Within r²SCAN+rVV10, the (110) surface of Ni2TaGa (space group Fm-3m) (no spin) is found to have a work function of 4.61 eV. Within r²SCAN, a (01-18)-oriented surface of In3Te2 (space group R-3m) is found to have a work function of 4.35 eV. A (10-10)-oriented surface of GaV2C MAX phase was studied in r²SCAN, where its work function equals 4.31 eV. Within r²SCAN, a (211)-oriented surface of Ga2Pt4Na (space group P42/mnm) is found to have a work function of 4.59 eV.